Calculated properties

Sc diffusion along the Σ11 (113)[1-10] symmetric tilt grain boundary in fcc Rh; r2SCAN meta-GGA (remark: this method missed its lab check); Arrhenius activation energy for diffusion along [1-10], including any point-defect formation term 2.42 eV; Arrhenius activation energy for diffusion along [33-2], including any point-defect formation term 3.15 eV; change in diffusion activation energy from bulk to boundary (direction of lowest activation energy) -1.09 eV; E_a,gb(min) − E_a,bulk + ΔE_seg -1.33 eV
Cl migration along the fcc Ir Σ11 (113)[1-10] symmetric tilt GB; DFT (PBEsol) (remark: the same calculation in r2SCAN missed its lab check); Arrhenius activation energy for diffusion along [1-10], including any point-defect formation term 2.62 eV; Arrhenius activation energy for diffusion along [33-2], including any point-defect formation term 3.64 eV; change in diffusion activation energy from bulk to boundary (direction of lowest activation energy) -0.85 eV; E_a,gb(min) − E_a,bulk + ΔE_seg -1.98 eV
Cl diffusion along the Σ13 (320)[001] symmetric tilt grain boundary in fcc Cu; r2SCAN meta-GGA (remark: this method missed its lab check); Arrhenius activation energy for diffusion along [001], including any point-defect formation term 1.13 eV; Arrhenius activation energy for diffusion along [2-30], including any point-defect formation term 1.52 eV
Rh self-diffusion along the coincidence interface of Rh(111) with N-terminated wurtzite AlN(000-1), matched at 4:3 surface cells, rotated by 30°, AlN strained by -0.1% and -0.1%; r2SCAN meta-GGA (remark: this method missed its lab check; an idealized interface); Arrhenius activation energy for diffusion along [-101], including any point-defect formation term 2.07 eV; Arrhenius activation energy for diffusion along [1-21], including any point-defect formation term 2.07 eV